Calculated properties

crystal	case	functional	remark	result
O vacancy with 2 added H near the a-SiO$_2$/a-InGaZnO$_4$ interface (model 2)	0.5 Å into the a-InGaZnO$_4$ from interface 2	TASK	one site in one model; the passivant doesn't stay bonded at the defect; a nearby site is lower; a lower state of another sort isn't counted; includes a wider rearrangement of the stack; an unsure charge correction; the same calculation in HSE06 missed its lab check	Fermi level above the amorphous InGaZnO$_4$ VBM at which charge states +4 and +2 have equal formation energy 1.33 eV
an O vacancy near the interface of amorphous Al2O3 on amorphous InGaZnO4	5.1 Å into the amorphous InGaZnO4 from interface 1, at a site bonded to 2 Ga + 2 Zn	TASK	one site in one model; a metastable level in HSE06; the glass itself may hold the carrier; the same calculation in HSE06 missed its lab check	Fermi level above the amorphous InGaZnO$_4$ VBM at which charge states +1 and 0 have equal formation energy 1.68 eV
V_O–H complex near the a-HfO$_2$/a-InGaZnO$_4$ interface	1.1 Å into the a-HfO$_2$ from interface 1	HSE06	one site in one model; one charge is only metastable; the passivant doesn't stay bonded at the defect; a nearby site is lower; a lower state of another sort isn't counted; includes a wider rearrangement of the stack; this method missed its lab check	Fermi level above the amorphous InGaZnO$_4$ VBM at which charge states +3 and +1 have equal formation energy 3.53 eV